wurtzite AlN doped with 25% La on the cation sites, with the dopants aligned in continuous columns along the c axis, Al$_{36}$La$_{12}$N$_{48}$ periodic cell, no epitaxial constraint, relaxed lattice by HSE06 → static dielectric constant in the c-plane, strain-clamped 13.19, ε$_{33}$^S (static) 13.70